Simulation summary

[r²SCAN with spin-orbit coupling] InAlSb2 (space group R3m): linear-in-k spin-splitting parameter of the conduction band edge from r²SCAN = 0.04 eV Å, Rashba character of the spin texture around the conduction band minimum in r²SCAN = 0.00 %, valley splitting Δ_v of the valence band edge at the r²SCAN level = 0.000 meV
[r²SCAN with spin-orbit coupling] CdInSbTe (space group R3m): linear-in-k spin-splitting parameter of the conduction band edge from r²SCAN = 0.92 eV Å, Rashba character of the spin texture around the conduction band minimum in r²SCAN = 100 %, uniaxial spin fraction at the CB edge (r2SCAN) = 50 %, overall single-axis fraction of the CBM spin texture (r2SCAN) = 50 %, valley splitting Δ_v of the valence band edge at the r²SCAN level = 0.000 meV
[r²SCAN with spin-orbit coupling] inverse perovskite Sr3GeO (space group Pnma): linear-in-k spin-splitting parameter of the conduction band edge from r²SCAN = 0.00 eV Å, Rashba character of the spin texture around the conduction band minimum in r²SCAN = 0.00 %, valley splitting Δ_v of the valence band edge at the r²SCAN level = 0.000 meV
[r²SCAN with spin-orbit coupling] CdZn2BeTe4 (space group P-4m2): linear-in-k spin-splitting parameter of the conduction band edge from r²SCAN = 0.12 eV Å, Rashba character of the spin texture around the conduction band minimum in r²SCAN = 0.00 %, uniaxial spin fraction at the CB edge (r2SCAN) = 50 %, overall single-axis fraction of the CBM spin texture (r2SCAN) = 50 %, valley splitting Δ_v of the valence band edge at the r²SCAN level = 0.000 meV